Zr-O cleavage by aqueous acetic acid in a Zr(OH)3-OZr(OH)3 cluster representing ZrO2, 3 further explicit waters, etchant at 1 mol/L, a path on which the metal first binds the new group by PBE0-D3(BJ)/SMD//B3LYP-D4 (remark: this method missed its lab check; the metal has fewer neighbors than in many solids, so may react far more easily than its film; the metal may hold too few waters; ωB97M-V's barriers on metals are below measured ones; forms with a further bridge, which can be much lower, were left out) -> ΔG‡(25 °C, largest rise from reactants or any earlier minimum) 42.5 kJ/mol, decadic logarithm of the Eyring–Polanyi rate per bond in s⁻¹ at 25 °C with etchant at 1 mol dm⁻³ 5.3
GaP, Mg–Mg defect pair (Mg_Ga–Mg_Ga), charge -1, spin 1/2, about C2v symmetry, nucleus: P with 2 Ga at 2.30 to 2.31 Å and 2 Mg at 2.49 to 2.50 Å, with the most spin by DD-PBE0 on HSE06 geometries (remark: probably depends on the cell's size) -> Voronoi spin population of the atom 0.260 electrons